Task: estimate the PET-MAD-S 1.6 (machine-learned potential) result for In2GaP2As (space group P-3m1).
Answer: formation energy from the elements -0.1 eV atom⁻¹

Task: estimate the PBEsol result for Zr3CN (space group R-3).
Answer: formation energy from the elements -1.1 eV atom⁻¹

Q: What does TPSS give for Li2TaAsO6 (space group R3) (remark: doubtful: it includes the strain energy of another functional's geometry)?
A: The formation energy from the elements is -2.1 eV atom⁻¹.

Task: estimate the PBE+U result for FeZnS3O8 (space group C2).
Answer: formation energy from the elements -1.6 eV atom⁻¹

Q: What does PBEsol give for Fe3Ni3AlSb (space group Amm2)?
A: The formation energy from the elements is -0.1 eV atom⁻¹.

Q: What does LDA give for Al3PAs2 (space group P3m1)?
A: The formation energy from the elements is -0.5 eV atom⁻¹.

Task: estimate the r2SCAN result for BaSrHfPbO6 (space group Pmm2) (remark: doubtful: it includes the strain energy of another functional's geometry).
Answer: formation energy from the elements -2.8 eV atom⁻¹

Q: What does PBE give for MgCd2ZnO4 (space group P3m1)?
A: The formation energy from the elements is -1.5 eV atom⁻¹.

Q: What does PBE give for RuCoTiSi6 (space group Imm2)?
A: The formation energy from the elements is -0.4 eV atom⁻¹.

Task: estimate the WC result for HfSi4C5 (space group R3m) (remark: doubtful: it includes the strain energy of another functional's geometry).
Answer: formation energy from the elements -0.1 eV atom⁻¹

Q: What does rVV10 give for Zr4S2Se3Te3 (space group P3m1)?
A: The formation energy from the elements is -1.1 eV atom⁻¹.

Q: What does PBE give for KMnP2S7 (space group C2)?
A: The formation energy from the elements is -0.5 eV atom⁻¹.